DFT results

[PBEsol+DMFT] Mn2CoNi5 (P4/mmm), neutral Mn vacancy (next to 4 Co and 8 Ni), 32-atom cell: largest lasting magnetic moment of any d shell in the paramagnetic regime = 3.507 μ_B, largest instantaneous d-shell moment m_inst = 3.673 μ_B
[PBEsol+DMFT] monoclinic Rb₂MnCu₂Te₄ (C2/m), (110) facet, 7.6-Å-thick slab: largest lasting magnetic moment of any d shell in the paramagnetic regime = 3.641 μ_B, largest instantaneous d-shell moment m_inst = 3.786 μ_B
[PBEsol+DMFT] L10 CoPt: largest lasting magnetic moment of any d shell in the paramagnetic regime = 1.412 μ_B, largest instantaneous d-shell moment m_inst = 1.850 μ_B
[PBEsol+DMFT] tetragonal WPd₃ (I4/mmm): largest lasting magnetic moment of any d shell in the paramagnetic regime = 0.012 μ_B, largest instantaneous d-shell moment m_inst = 0.792 μ_B